DFT results

Within rVV10, C₁₆H₆S₆ (#15) (at 6 GPa) is found to have a hole effective mass m_h* harmonically averaged over directions of 0.852 m₀.
Within r²SCAN+rVV10, HfZrPtS₆ (#8) (constrained to the HfZrPtSe₆ lattice) is found to have a G_VRH of 14.00 GPa, an E_Hill of 32.06 GPa and a Voigt-Reuss-Hill Poisson ratio ν_VRH of 0.145.
Within r2SCAN, Ag₂CuAl₄ (#160) (-2% (0001) biaxial strain) is found to have a volume of 15.2 Å3/atom.
Within CHGNet 0.3.0 (machine-learned potential), BaLaNiAsO6 (Cm) is found to have a volume of 12.6 Å3/atom.